First-principles data

Calculations on an O vacancy defect adjacent to substitutional B on the Si site (Vac(O)–B(Si)) in α-quartz SiO2 [P3221, no. 154] (lowest formation energy configuration for each q) with DFT-HSE06 (remark: not checked against measurements) yield a relaxation volume (charge 0) of -9.1 Å³.